r2SCAN+rVV10//rev-vdW-DF2 predicts that CH3CH(CH2)CH3/θ-CuAl2(101) (Al/Cu-terminated) (supercell area of 1.41 nm²) (remark: not checked against measurements; at best metastable in rev-vdW-DF2; may be far too high, as forms that rebuild the surface were set aside) has an adsorbate formation energy averaged over the layer, 7.1 nm⁻², with chemical potentials set by CH4(g) and H2(g) of 4.25 eV.
RPBE//rev-vdW-DF2 gives Ir(100) with an adlayer of B atoms (supercell area of 1.19 nm²) (remark: lies above a mixture of thinner and denser layers in rev-vdW-DF2) an adsorbate formation energy averaged over the layer, 10.1 nm⁻², with chemical potentials set by BH3(g) and H2(g) of -1.70 eV.
optB88-vdW//rev-vdW-DF2 gives an overlayer of NH2 on Al-terminated Ni2Al3(10-11) (supercell area of 1.21 nm²) (remark: not checked against measurements; the surface itself rearranges; at best metastable in rev-vdW-DF2) an adsorbate formation energy averaged over the layer, 14.9 nm⁻², with chemical potentials set by NH3(g) and H2(g) of -0.39 eV.
r2SCAN+rVV10//rev-vdW-DF2 gives an adlayer of CN on Al-terminated D023-ZrAl3(110) (1.47 nm² cell) (remark: not checked against measurements; the surface itself rearranges; may be far too high, as forms that rebuild the surface were set aside) a ΔEf per adsorbate at θ = 9.5 nm⁻² (ref. CH4(g), NH3(g), H2(g)) of 2.49 eV.
r2SCAN+rVV10//rev-vdW-DF2 predicts that an adlayer of Cp on Al/Cu-terminated η2-CuAl(001) (axes b < c < a) (supercell area of 1.23 nm²) (remark: not checked against measurements) has an adsorbate formation energy averaged over the layer, 5.7 nm⁻², with chemical potentials set by CH4(g) and H2(g) of 6.70 eV.